DFT results

Within HSEsol+SOC, ScHfAl (space group P4/nmm) (on the lattice of ScHfSn) is found to have a calculated Eg of 0.00 eV.